| Formula | Case | Functional | Remark | Defect correlation energy U_eff [eV] |
|---|---|---|---|---|
| nitrogen-on-oxygen substitutional defect in InGaZnO4 (amorphous, low density, 4.75 g/cm³) | on O site, pre-defect bond distances to Ga/Zn/Zn = 1.80/1.91/2.10 Å | DD-PBE0 | a learned potential made the glass; not checked against measurements, and a related check on crystals missed; a single hole may be bound too weakly; one site in one model | 1.02 |